When the reaction CHCCHCCHCHO* + O* → CHCCHCCHCO* + OH* on Ru(0001) is calculated with harmonic transition-state theory on r2SCAN+rVV10//rev-vdW-DF2 (remark: the same calculation in rev-vdW-DF2 missed its lab check on barriers), the common logarithm of the rate constant of the forward reaction in s⁻¹ per site, at 200 °C and unit coverages is -4.1, the common logarithm of the rate constant of the forward reaction in s⁻¹ per site, at 300 °C and unit coverages is -1.0, the common logarithm of the rate constant of the forward reaction in s⁻¹ per site, at 400 °C and unit coverages is 1.1 and the log10 of the reverse rate constant in s⁻¹ at 300 °C, per site at unit coverages is 1.6.

When the elementary step H₂* + F* ⟶ HF* + H* on F-precovered Mo(110) at 7.1 F per nm² (surface cell area 1.12 nm²) is calculated with harmonic transition-state theory on optB88-vdW//rev-vdW-DF2 (remark: the same calculation in rev-vdW-DF2 missed its lab check on clean surfaces' barriers; the layer rearranges into a higher form than its reference, and a lower one may exist), the common logarithm of the rate constant of the forward reaction in s⁻¹ per site, at 200 °C and unit coverages is 4.8, the common logarithm of the rate constant of the forward reaction in s⁻¹ per site, at 300 °C and unit coverages is 6.1 and the common logarithm of the rate constant of the forward reaction in s⁻¹ per site, at 400 °C and unit coverages is 7.1.